Computed values

Compound & System & Theory & Remark & gas-phase electronic component of the free-energy barrier at 25 °C [kJ/mol] & Continuum solvation contribution to ΔG‡ at 25 °C [kJ/mol] & Zero-point energy contribution to the Gibbs free energy of activation at 25 °C [kJ/mol] & Thermal enthalpy contribution to ΔG‡ at 25 °C [kJ/mol] & Entropic contribution (−TΔS‡) to the Gibbs free energy of activation at 25 °C [kJ/mol] \\
\hline
hydrolytic cleavage of the silicon–nitrogen bond of the SiCN model compound Si(NH$_2$)$_3$-N(CH$_3$)SiH$_3$ by H2O in an aqueous medium & 3 additional explicit water molecules, pure water, associative mechanism & ωB97M-V/SMD//B3LYP-D4 & this method missed its lab check; probably overstates the barrier, as another protonated group would leave first; ωB97M-V's Si-N barriers are far below those from measured etch rates & 41.6 & 38.0 & 0.3 & -6.0 & 16.5 \\
the aqueous cleavage of the Si-N bond of Si(OPO(OH)2)(OH)2-NHSiH3 (a cluster model of nitride in phosphoric acid) by acid hydrolysis with H3O⁺ & 3 further explicit waters, etchant at 1 mol/L, associative path & ωB97M-V/SMD//B3LYP-D4 & this method missed its lab check; ωB97M-V's Si-N barriers are far below those from measured etch rates & -58.7 & 0.3 & 19.1 & -6.2 & 68.5 \\
H$_3$O⁺-assisted hydrolysis of SiF$_3$–CH$_3$ (a cluster mimicking low-k organosilica) at the Si–C bond in water & no further explicit waters, etchant at 1 mol/L, direct path with no adduct & ωB97M-V/SMD//B3LYP-D4 & this method missed its lab check; with so few waters the separated reactants lie too high, so the etchant seems too reactive & 62.6 & 98.1 & -7.3 & -0.3 & 35.4 \\
aqueous cleavage of the Si-Si bond of Si(BH3⁻)(SiH3)(OH)-SiH3 (a cluster model of silicon with boron) by OH⁻ & 1 M etchant, 3 more waters treated explicitly, associative channel & ωB97M-V/SMD//B3LYP-D4 & this method missed its lab check; continuum solvation is poor at so high a charge & 196.5 & -195.0 & 13.6 & -3.7 & 62.2 \\
the aqueous cleavage of the Si-H bond of SiH2(SiH3)-H (a cluster model of silicon) by water & 3 further explicit waters, in pure water, direct path with no adduct & ωB97M-V/SMD//B3LYP-D4 & this method missed its lab check & 130.9 & -41.0 & -3.8 & -4.4 & 47.8 \\
hydrolytic cleavage of the silicon–germanium bond of the SiGe model compound SiH(OH)$_2$-GeH$_3$ by H2O in an aqueous medium & 3 additional explicit water molecules, pure water, associative mechanism & ωB97M-V/SMD//B3LYP-D4 & this method missed its lab check; a lower path may exist; ωB97M-V's barriers for Ge and SiGe are far above those from measured etch rates & 108.1 & -63.9 & -5.1 & 3.4 & 31.9 \\
OH⁻-mediated Si–C bond scission in the SiCN model cluster Si(NH$_2$)$_3$-CH$_2$SiH$_3$ in water & 1 M etchant, 3 more waters treated explicitly, associative channel & ωB97M-V/SMD//B3LYP-D4 & this method missed its lab check & -35.4 & 63.8 & 17.4 & -5.8 & 64.7 \\
the aqueous cleavage of the Si-Si bond of Si(SiH3)2F-SiH3 (a cluster model of silicon) by HF & 3 further explicit waters, etchant at 1 mol/L, associative path & ωB97M-V/SMD//B3LYP-D4 & this method missed its lab check; the vibrations don't confirm a saddle & 97.3 & -52.9 & -0.1 & 3.2 & 42.3 \\